Computed values

| Compound | Case | Functional | Remark | ¹⁷O isotropic hfcc [MHz] | Smallest-magnitude principal value of the ¹⁷O hyperfine tensor [MHz] | ¹⁷O HFC tensor principal value of intermediate magnitude [MHz] | ¹⁷O hyperfine tensor eigenvalue of greatest magnitude [MHz] |
|---|---|---|---|---|---|---|---|
| amorphous InGaZnO4 quenched at 3 K/ps | O atom (neighbours Ga at 1.82 Å (which has 3 O), In at 2.12 Å (5 O), In at 2.43 Å (6 O); 3.49 Å from the defect) at an O vacancy holding one H (charge 0; as H on metal; the missing O was bonded to 2 In, 1 Ga and 1 Zn; nearest metals Zn at 1.9 Å, Ga at 1.9 Å, In at 2.0 Å, In at 2.4 Å and Zn at 3.2 Å) | HSE06 on r2SCAN geometries | not checked against measurements; a learned potential made the glass; it may ionize in a larger cell; this form is never the stable one in HSE06 | -40.0 | -23.6 | -24.9 | -71.5 |